Calculated properties

crystal	symmetry	theory	remark	result
CuSe₂Cl	P2₁/c	r2SCAN+SOC	The undoped crystal's own electrons and holes change the coefficient by 10 μV/K or more up to 10¹⁸ per cm³ at 600 K and up to 10¹⁹ at 900 K, and the second set's often at heavier doping and lower temperature too. Those values, of which some even have their sign reversed, hang on the gap, and on giving electrons and holes the same relaxation time. r2SCAN usually makes a gap too narrow. HSE06 gives these bands a gap of 1.52 eV	intrinsic electrical conductivity in the most conductive direction divided by the relaxation time at 600 K 0.012 ×10¹⁸ per Ω m s; intrinsic electrical conductivity in the most conductive direction divided by the relaxation time at 900 K 0.20 ×10¹⁸ per Ω m s; undoped conductivity-to-relaxation-time ratio in the second most conductive principal direction at 600 K 0.0083 ×10¹⁸ per Ω m s; undoped conductivity-to-relaxation-time ratio in the second most conductive principal direction at 900 K 0.13 ×10¹⁸ per Ω m s; relaxation-time-normalized conductivity at 600 K (undoped, third-highest principal value) 0.0059 ×10¹⁸ per Ω m s; relaxation-time-normalized conductivity at 900 K (undoped, third-highest principal value) 0.095 ×10¹⁸ per Ω m s
Sn₃As₂S₆	P3̄	r2SCAN+SOC	The undoped crystal's own electrons and holes change the coefficient by 10 μV/K or more up to 10¹⁸ per cm³ at 600 K and up to 10¹⁹ at 900 K, and the second set's often at heavier doping and lower temperature too. Those values hang on the gap, and on giving electrons and holes the same relaxation time. r2SCAN usually makes a gap too narrow. HSE06 gives these bands a gap of 0.76 eV	intrinsic electrical conductivity in the a direction divided by the relaxation time at room temperature 0.00030 ×10¹⁸ per Ω m s; intrinsic electrical conductivity in the a direction divided by the relaxation time at 600 K 0.089 ×10¹⁸ per Ω m s; intrinsic electrical conductivity in the a direction divided by the relaxation time at 900 K 0.70 ×10¹⁸ per Ω m s; σ_cc/τ at zero doping and T = 300 K 0.00027 ×10¹⁸ per Ω m s; σ_cc/τ at zero doping and T = 600 K 0.080 ×10¹⁸ per Ω m s; σ_cc/τ at zero doping and T = 900 K 0.65 ×10¹⁸ per Ω m s
germanium monosulfide (GeS)	P4/nmm	r2SCAN+SOC	The undoped crystal's own electrons and holes change the coefficient by 10 μV/K or more up to 10¹⁸ per cm³ at 900 K, and the second set's often at heavier doping and lower temperature too. Those values hang on the gap, and on giving electrons and holes the same relaxation time. r2SCAN usually makes a gap too narrow. HSE06 gives these bands a gap of 1.13 eV	intrinsic electrical conductivity in the a direction divided by the relaxation time at 600 K 0.0055 ×10¹⁸ per Ω m s; intrinsic electrical conductivity in the a direction divided by the relaxation time at 900 K 0.19 ×10¹⁸ per Ω m s; σ_cc/τ at zero doping and T = 600 K 0.0015 ×10¹⁸ per Ω m s; σ_cc/τ at zero doping and T = 900 K 0.068 ×10¹⁸ per Ω m s
CdHg₂Te₂S	Cmc2₁	HSE06+SOC	-	σ_cc/τ at zero doping and T = 300 K 0.00011 ×10¹⁸ per Ω m s; σ_cc/τ at zero doping and T = 600 K 0.033 ×10¹⁸ per Ω m s; σ_cc/τ at zero doping and T = 900 K 0.27 ×10¹⁸ per Ω m s
AgCsCl₃	I4/mmm	HSE06+SOC	-	intrinsic electrical conductivity in the a direction divided by the relaxation time at room temperature 120 ×10¹⁸ per Ω m s; intrinsic electrical conductivity in the a direction divided by the relaxation time at 600 K 120 ×10¹⁸ per Ω m s; intrinsic electrical conductivity in the a direction divided by the relaxation time at 900 K 120 ×10¹⁸ per Ω m s; σ_cc/τ at zero doping and T = 300 K 58 ×10¹⁸ per Ω m s; σ_cc/τ at zero doping and T = 600 K 60 ×10¹⁸ per Ω m s; σ_cc/τ at zero doping and T = 900 K 62 ×10¹⁸ per Ω m s
α-NaFeO2-type SrHfN2	R-3m	r2SCAN+SOC	The undoped crystal's own electrons and holes change the coefficient by 10 μV/K or more up to 10¹⁸ per cm³ at 600 K and up to 10¹⁹ at 900 K, and the second set's often at heavier doping and lower temperature too. Those values, of which some even have their sign reversed, hang on the gap, and on giving electrons and holes the same relaxation time. r2SCAN usually makes a gap too narrow. HSE06 gives these bands a gap of 1.13 eV	intrinsic electrical conductivity in the a direction divided by the relaxation time at room temperature 2.2e-05 ×10¹⁸ per Ω m s; intrinsic electrical conductivity in the a direction divided by the relaxation time at 600 K 0.021 ×10¹⁸ per Ω m s; intrinsic electrical conductivity in the a direction divided by the relaxation time at 900 K 0.28 ×10¹⁸ per Ω m s; σ_cc/τ at zero doping and T = 300 K 1.7e-05 ×10¹⁸ per Ω m s; σ_cc/τ at zero doping and T = 600 K 0.017 ×10¹⁸ per Ω m s; σ_cc/τ at zero doping and T = 900 K 0.24 ×10¹⁸ per Ω m s
SrSbSe₂F	P4/nmm	HSE06+SOC	-	intrinsic σ/τ at room temperature 2.9 ×10¹⁸ per Ω m s; intrinsic σ/τ at 600 K 8.1 ×10¹⁸ per Ω m s; intrinsic σ/τ at 900 K 14 ×10¹⁸ per Ω m s
SnAuPr	P6₃mc	r2SCAN+SOC	The undoped crystal's own electrons and holes change the coefficient by 10 μV/K or more up to 10²⁰ per cm³ at 300 K, up to 10²⁰ at 600 K and up to 10²⁰ at 900 K, and the second set's often at heavier doping and lower temperature too. Those values, of which some even have their sign reversed, hang on the overlap, and on giving electrons and holes the same relaxation time. r2SCAN can close a real gap. In the DFT code and without spin-orbit coupling, HSE06 gives these bands no gap	intrinsic electrical conductivity in the a direction divided by the relaxation time at room temperature 50 ×10¹⁸ per Ω m s; intrinsic electrical conductivity in the a direction divided by the relaxation time at 600 K 55 ×10¹⁸ per Ω m s; intrinsic electrical conductivity in the a direction divided by the relaxation time at 900 K 59 ×10¹⁸ per Ω m s; σ_cc/τ at zero doping and T = 300 K 18 ×10¹⁸ per Ω m s; σ_cc/τ at zero doping and T = 600 K 21 ×10¹⁸ per Ω m s; σ_cc/τ at zero doping and T = 900 K 25 ×10¹⁸ per Ω m s